Simulation summary

formula  experiment  functional  remark  electron barrier [eV]  hole barrier [eV]
P4_12_12 SiO2(101) covered by Fm-3m Au(111)  Au on SiO2 (amorphous): Schottky barrier for electrons 3.9 eV (film, 300 K, photoelectric threshold, metal into oxide, internal photoemission)  r2SCAN+rVV10 with HSE06 band edges  this method failed a lab check: a barrier's change between two metals on one substrate  3.77  3.79